At the r2SCAN+rVV10 level, polar o-Hf0.5Zr0.5O2 with 3.12% of the cations replaced by Ca and 1.56% of the O sites left vacant as compensation (Zr16Hf15CaO63 SQS (one configuration), (111) film strained biaxially by -3%, collective polarization reversal, o-t-o path) (remark: not checked against measurements) shows a polarization reversal barrier of 36.6 meV per formula unit, an energy offset of the reversed-polarization state from the starting state, without dopant migration of 28.0 meV per formula unit, a P_s along c (ΔP/2) of 51.9 μC/cm2 and a spontaneous polarization along the film normal of 31.3 μC/cm2.